Crystal	Symmetry	Case	Method	Energy of a vacancy of the most electronegative element [eV]	Change of the net moment by a vacancy [μB]
ScTi2N2	Immm	neutral N vacancy	r2SCAN meta-GGA	4.63	0.00